Calculations on the reaction Se-Se + H2 → Se-H + H-Se of one molecule with one Se-Se bond in amorphous GeSe2 (mean over 2 typical bonds) with rev-vdW-DF2 on r2SCAN+rVV10 geometries (remark: the same calculation in r2SCAN+rVV10 missed its lab check on reaction energies; a learned potential made the glass) yield an energy change on reaction, starting from the free gas and the gas-free glass (negative when favoured) of 0.17 eV.
With r2SCAN+rVV10//rev-vdW-DF2, we obtain for the reaction Cu(hfac)(cod)* → Cu(cyclo[CH2CH2CHCHCH2CHCHCH])(hfac)* + H* on Al/Cu-terminated θ-CuAl2(101) (cod: 1,5-cyclooctadiene, hfac: hexafluoroacetylacetonate) (remark: this method puts whole depositions too far uphill; a bond is so stretched that an adsorbate may be little more than its pieces) a ΔE_rxn (species adsorbed separately) of -0.02 eV.
Calculations on Al(dmap)Cl2(ads) → AlCl2(ads) + dmap(ads) on Al-terminated NiAl(100) (dmap: 1-dimethylamino-2-propoxide) with optB88-vdW//rev-vdW-DF2 (remark: this method puts whole depositions too far uphill) yield a ΔE_rxn (species adsorbed separately) of 0.23 eV.
With HSE06-D3(BJ)//r2SCAN+rVV10, we obtain for the etch step *AlBr + HBr(g) → *AlBr-Br + H (on 1 Br) (HBr splitting its H-Br bond; once the site has reacted with 1 HBr) on adsorbate-free amorphous Al2O3 (Al site with starting neighbours O 1.71 Å, O 1.79 Å, O 1.82 Å, Br 2.27 Å, cell area 1.11 nm²) (remark: not checked against measurements; one patch of a glass that a learned potential made; other bonds change too; the product isn't quite the equation's) a ΔE_rxn from isolated reactants to product of -0.47 eV.
Calculations on the reaction cyclo[CH(Si)CHCHCHCH]* → (Cp)* + Si* on Co/Si-terminated CoSi2(110) with rev-vdW-DF2 (remark: not checked against measurements) yield a ΔE_rxn (species adsorbed separately) of -0.09 eV.
With r2SCAN+rVV10//rev-vdW-DF2, we obtain for the reaction CCHCHCHC* → CCHCHCC* + H* on Si-terminated Mo5Si3(110) (remark: not checked against measurements) a ΔE_rxn (species adsorbed separately) of 0.65 eV.
Calculations on the etch step (*Ge)GeH3 → *GeH + GeH2(g) (GeH2 leaving; once the site has reacted with 2 H2) on Si0.5Ge0.5(100)(2×1) with two H per dimer (one on each atom) (1.22 nm² surface cell) with r2SCAN+rVV10 (remark: this method missed its lab check on desorption; may include the relief of strain in an etched pit; one random arrangement of the alloy) yield a reaction energy ΔE with the products at infinite separation of 2.20 eV.
With rev-vdW-DF2, we obtain for bond cleavage in SiH3SiHSiH3* to yield SiH3SiH* and SiH3* on the Si-terminated HfSi(210) slab (bulk cell with b < c < a) (remark: not checked against measurements; an adsorbate has partly split) a ΔE_rxn (species adsorbed separately) of -0.10 eV.